| Formula | Symmetry | Theory | E_vac − EF [eV] |
|---|---|---|---|
| TiMo2B4(110) slab | Immm | r2SCAN | 4.5 |